First-principles data

compound	case	functional	remark	(0/-1) thermodynamic transition level above the valence band edge [eV]	(0/-1) thermodynamic transition level below the conduction band edge [eV]
rutile SnO2	Al atom occupying a Sn lattice site (AlSn)	r2SCAN with HSE06 band edges	further charges may be stable	1.10	1.74